Compound, Functional, Computed widest gap near the Fermi level [eV], Computed gap between filled and empty levels [eV], expt.
β-silicon nitride, PBE+D3(BJ), 4.220, 4.220, Si3N4 (amorphous): band gap = 5.0 eV (298 K)